Simulation summary

formula & symmetry & system & theory & remark & result \\
\hline
trigonal Ti3CN2 & P-3m1 & - & DFT-PBEsol & - & electronic density of states near the Fermi level (within about 0.4 eV) 0.373 states/eV per atom \\
rhombohedral ordered Sn0.25Si0.25Ge0.5 & R3m & neutral interstitial Ge, supercell size: 28 atoms & DFT-PBEsol & - & electronic density of states near the Fermi level (within about 0.4 eV) 0.167 states/eV per atom \\
η2-AlCu & C2/m & neutral Al-on-Cu antisite defect (site 1 of 3), supercell size: 30 atoms & DFT-PBEsol & - & electronic density of states near the Fermi level (within about 0.4 eV) 0.230 states/eV per atom \\
cubic NiPd3 & Pm-3m & - & DFT (r2SCAN) & - & electronic density of states near the Fermi level (within about 0.4 eV) 1.214 states/eV per atom; spin polarisation near the Fermi level -59.03 %; highest spin moment of any atom 1.071 μ_B \\
trigonal PtSTe & P3m1 & substitutional Sb on the S site, dopant: Sb, 11.1% & DFT (LDA) & doubtful & electronic density of states near the Fermi level (within about 0.4 eV) 0.294 states/eV per atom \\
trigonal TaW3S4Se4 & P3m1 & substitutional Sb on the W site (site 1 of 3), substituted fraction x = 1/9 & r²SCAN+rVV10 & - & electronic density of states near the Fermi level (within about 0.4 eV) 0.256 states/eV per atom \\
L12 ScAl3 & - & substitutional Ti on the Sc site, dopant: Ti, 12.5% & DFT (LDA) & - & electronic density of states near the Fermi level (within about 0.4 eV) 0.334 states/eV per atom \\
rhombohedral PbCdTe2 & R-3m & - & DFT-PBE & - & electronic density of states near the Fermi level (within about 0.4 eV) 0.143 states/eV per atom \\
trigonal Nb4CP3 & P3m1 & substitutional S on the P site (site 3 of 6), dopant: S, 5.56% & DFT (r2SCAN) & - & electronic density of states near the Fermi level (within about 0.4 eV) 0.455 states/eV per atom \\
trigonal WSiC2 & P3m1 & neutral C vacancy (next to 1 Si and 3 W), supercell size: 36 atoms & MS2 & - & electronic density of states near the Fermi level (within about 0.4 eV) 0.281 states/eV per atom \\
Zr3O & P6322 & neutral Zr vacancy, 24-atom cell & DFT-PBEsol & - & electronic density of states near the Fermi level (within about 0.4 eV) 0.767 states/eV per atom \\
orthorhombic LaBi2 & Cmce & - & DFT (r2SCAN) & doubtful & electronic density of states near the Fermi level (within about 0.4 eV) 0.416 states/eV per atom \\
hexagonal NbMoAlC & P-6m2 & - & DFT-PBE & - & electronic density of states near the Fermi level (within about 0.4 eV) 0.488 states/eV per atom \\
triclinic ordered PtS0.8Se1.2 & P1 & - & PBE+D3(BJ) & doubtful & electronic density of states near the Fermi level (within about 0.4 eV) 0.208 states/eV per atom \\
cubic V3Al & Pm-3n & - & r²SCAN+rVV10 & - & electronic density of states near the Fermi level (within about 0.4 eV) 1.184 states/eV per atom; spin polarisation near the Fermi level -20.91 %; highest spin moment of any atom 0.494 μ_B \\
trigonal WRe2 & P-3m1 & neutral W-on-Re antisite defect (next to 9 Re and 3 W), supercell size: 24 atoms & DFT-PBEsol & - & electronic density of states near the Fermi level (within about 0.4 eV) 0.845 states/eV per atom \\
CoNi3Si8 & Pm-3m & Ga substituting for Si, 1 in 16 & DFT-PBE & - & electronic density of states near the Fermi level (within about 0.4 eV) 0.211 states/eV per atom \\
AgGaSn2O6 & R3 & - & DFT (r2SCAN) & - & electronic density of states near the Fermi level (within about 0.4 eV) 0.042 states/eV per atom \\
rock-salt InN & Fm-3m & - & DFT-PBE & - & electronic density of states near the Fermi level (within about 0.4 eV) 0.022 states/eV per atom \\
trigonal Pd5AuAl9 & P31m & middle pair & MS2 & - & electronic density of states near the Fermi level (within about 0.4 eV) 0.221 states/eV per atom \\
Ga6PAs3Sb2 & Cm & S substituting for As (6-fold site), 16.7% S & DFT-PBE & - & electronic density of states near the Fermi level (within about 0.4 eV) 0.330 states/eV per atom \\
orthorhombic TiAl & Pmmm & substitutional Zn on the Ti site (next to 5 Al and 7 Ti), dopant: Zn, 16.7% & DFT-PBE & - & electronic density of states near the Fermi level (within about 0.4 eV) 0.825 states/eV per atom \\
TaNbN & Cm & neutral N vacancy (site 2 of 2), 27-atom cell & DFT-PBE & - & electronic density of states near the Fermi level (within about 0.4 eV) 0.474 states/eV per atom \\
InGa3As2Sb2 & Pm & neutral As vacancy (next to 3 Ga and 1 In), 32-atom cell & DFT-PBE & - & electronic density of states near the Fermi level (within about 0.4 eV) 0.192 states/eV per atom \\
cubic TaRu3 & Pm-3m & - & DFT-PBE & - & electronic density of states near the Fermi level (within about 0.4 eV) 1.115 states/eV per atom \\
trigonal ScAgGe & P31m & neutral interstitial Ag, supercell size: 27 atoms & DFT (LDA) & - & electronic density of states near the Fermi level (within about 0.4 eV) 0.379 states/eV per atom \\
B3N2P & P3m1 & neutral B vacancy (next to 3 N), 24-atom cell & DFT-PBE & - & electronic density of states near the Fermi level (within about 0.4 eV) 0.204 states/eV per atom \\
CsKTaCl6 & I-4m2 & - & DFT (LDA) & doubtful: the average over energy may be far from the value at the Fermi level itself, and can even change the other way & electronic density of states near the Fermi level (within about 0.4 eV) 0.549 states/eV per atom \\
trigonal ZrPtS2Se2 & P3m1 & substitutional Y on the Zr site, substituted fraction x = 1/4 & DFT (LDA) & - & electronic density of states near the Fermi level (within about 0.4 eV) 0.202 states/eV per atom \\
orthorhombic Fe6Co3PdNi2 & Cmmm & neutral Ni-on-Fe antisite defect (next to 4 Co, 4 Fe and 4 Ni), supercell size: 24 atoms & DFT-PBEsol & - & electronic density of states near the Fermi level (within about 0.4 eV) 0.990 states/eV per atom; spin polarisation near the Fermi level -41.88 %; cell spin magnetic moment 41.92 μ_B; highest spin moment of any atom 2.675 μ_B \\
rhombohedral ordered Zr0.5Ti0.5C & R-3m & neutral Zr vacancy, supercell size: 28 atoms & DFT-PBE & - & electronic density of states near the Fermi level (within about 0.4 eV) 0.300 states/eV per atom \\
monoclinic AuGa8Sb & C2 & neutral Sb-on-Ga antisite defect (7-fold site), supercell size: 30 atoms & DFT (r2SCAN) & - & electronic density of states near the Fermi level (within about 0.4 eV) 0.366 states/eV per atom \\